{"compound": "orthorhombic ordered W0.75Mo0.25Se2", "space_group": "Pmm2", "system": "+2% biaxial strain in (010), no Poisson relaxation", "method": "PBE+D3(BJ)", "E_strain [meV/atom]": 10.67, "mean in-plane stress (negative in compression) [GPa]": 4.342}
{"compound": "rhombohedral Ga5 In1 N6", "space_group": "R3", "system": "under biaxial strain of -0.8% in the (11-20) plane", "method": "PET-OMat-S (machine-learned potential)", "E_strain [meV/atom]": 1.603, "mean in-plane stress (negative in compression) [GPa]": -2.639}
{"compound": "bcc Fe", "space_group": "Im-3m", "system": "+4.5% biaxial strain in the (111) plane, other dimensions held", "method": "PET-OMat-S (machine-learned potential)", "E_strain [meV/atom]": 45.82, "mean in-plane stress (negative in compression) [GPa]": 14.07}
{"compound": "Cd3S2Te", "space_group": "C2/m", "system": "+1.5% shear strain between [010] and [100]", "method": "MACE-MPA-0 (machine-learned potential)", "E_strain [meV/atom]": 0.139, "shearing stress [GPa]": 0.273}
{"compound": "Li4Ag2ZnGe", "space_group": "R3m", "system": "+0.75% uniaxial strain along [0001]", "method": "SevenNet-0 (machine-learned potential)", "E_strain [meV/atom]": 0.168, "uniaxial tensile stress (negative in compression) [GPa]": 0.449}
{"compound": "monoclinic ordered WSe1.75Te0.25", "space_group": "Pm", "system": "under biaxial strain of +0.8% in the (001) plane", "method": "GFN1-xTB (tight binding)", "E_strain [meV/atom]": 1.420, "mean in-plane stress (negative in compression) [GPa]": 1.480}
{"compound": "monoclinic Rh1 Ru1", "space_group": "C2/m", "system": "under biaxial strain of +0.8% in the (100) plane", "method": "PET-MAD-S 1.6 (machine-learned potential)", "E_strain [meV/atom]": 3.077, "mean in-plane stress (negative in compression) [GPa]": 4.526}
{"compound": "Sn4SiGe3", "space_group": "P3m1", "system": "-1.5% biaxial strain in the (0001) plane", "method": "PET-MAD-S 1.6 (machine-learned potential)", "E_strain [meV/atom]": 4.209, "mean in-plane stress (negative in compression) [GPa]": -1.584}
{"compound": "trigonal Co6 Ge3 Si3 Ti1", "space_group": "P3m1", "system": "under biaxial strain of -1% in the (0001) plane", "method": "CHGNet 0.3.0 (machine-learned potential)", "E_strain [meV/atom]": 1.661, "mean in-plane stress (negative in compression) [GPa]": -2.064}
{"compound": "cristobalite-type boron orthophosphate", "space_group": "I-4", "system": "under biaxial strain of +1.5% in the (001) plane", "method": "MACE-MPA-0+D3(BJ) (machine-learned potential)", "E_strain [meV/atom]": 1.041, "mean in-plane stress (negative in compression) [GPa]": 1.054}
{"compound": "trigonal B1 C2 Hf2 Zr1", "space_group": "P3m1", "system": "uniaxial strain ε = -1% along [0001]", "method": "PET-OMAD-S (machine-learned potential)", "E_strain [meV/atom]": 1.029, "uniaxial tensile stress (negative in compression) [GPa]": -2.645}
{"compound": "trigonal Al1 Ga1 N1 P1", "space_group": "P3m1", "system": "uniaxial strain ε = -2.4% along [11-20]", "method": "GGA-PBEsol", "E_strain [meV/atom]": 3.475, "uniaxial tensile stress (negative in compression) [GPa]": -3.183}
{"compound": "trigonal ordered Ge0.75Si0.25", "space_group": "P-3m1", "system": "uniaxial strain ε = +0.8% along [0001]", "method": "PET-OMAD-S (machine-learned potential)", "E_strain [meV/atom]": 0.638, "uniaxial tensile stress (negative in compression) [GPa]": 1.108}
{"compound": "trigonal As1 In3 P2", "space_group": "P3m1", "system": "under biaxial strain of +1% in the (0001) plane", "method": "GFN1-xTB (tight binding)", "E_strain [meV/atom]": 1.876, "mean in-plane stress (negative in compression) [GPa]": 1.097}
{"compound": "In2GaAs3", "space_group": "Imm2", "system": "+2% biaxial strain in the (001) plane", "method": "SevenNet-l3i5 (machine-learned potential)", "E_strain [meV/atom]": 5.069, "mean in-plane stress (negative in compression) [GPa]": 1.446}
{"compound": "rhombohedral ordered Ga1.5Al0.5O3", "space_group": "R3", "system": "under biaxial strain of -1% in the (0001) plane", "method": "GFN1-xTB (tight binding)", "E_strain [meV/atom]": 1.952, "mean in-plane stress (negative in compression) [GPa]": -3.094}
{"compound": "rhombohedral ordered MgSn0.5Si0.5O3", "space_group": "R3", "system": "under biaxial strain of +2.25% in the (10-10) plane", "method": "GGA-PBE", "E_strain [meV/atom]": 8.820, "mean in-plane stress (negative in compression) [GPa]": 6.112}
{"compound": "trigonal O8 Si3 Ti1", "space_group": "P3m1", "system": "+4.5% biaxial strain in (10-10), no Poisson relaxation", "method": "r2SCAN meta-GGA", "remark": "doubtful", "E_strain [meV/atom]": 65.87}
{"compound": "cubic lanthanum aluminium oxide", "space_group": "Pm-3m", "system": "under biaxial strain of +1.6% in the (001) plane", "method": "GGA-PBE", "E_strain [meV/atom]": 5.621, "mean in-plane stress (negative in compression) [GPa]": 5.322}
{"compound": "orthorhombic ordered In0.5Ga0.25Al0.25Sb", "space_group": "Fmm2", "system": "under biaxial strain of -1.5% in the (001) plane", "method": "MACE-MPA-0+D3(BJ) (machine-learned potential)", "E_strain [meV/atom]": 2.463, "mean in-plane stress (negative in compression) [GPa]": -0.840}
{"compound": "ZrSiTe", "space_group": "P4/nmm", "system": "-3% uniaxial strain along [110], other dimensions held", "method": "PBE+D3(BJ)", "E_strain [meV/atom]": 15.95, "uniaxial tensile stress (negative in compression) [GPa]": -8.387}
{"compound": "orthorhombic boron thiophosphate (BPS4)", "space_group": "I222", "system": "under biaxial strain of +2.4% in the (001) plane", "method": "PBEsol+D3", "E_strain [meV/atom]": 6.221, "mean in-plane stress (negative in compression) [GPa]": 2.061}
{"compound": "tetragonal dimolybdenum boride", "system": "under biaxial strain of +1% in the (001) plane", "method": "MACE-MPA-0 (machine-learned potential)", "E_strain [meV/atom]": 3.715, "mean in-plane stress (negative in compression) [GPa]": 4.869}
{"compound": "rhombohedral Co3 Mn2 S2", "space_group": "R-3m", "system": "under biaxial strain of -4.5% in the (0001) plane", "method": "PET-OMat-S (machine-learned potential)", "E_strain [meV/atom]": 32.77, "mean in-plane stress (negative in compression) [GPa]": -9.289}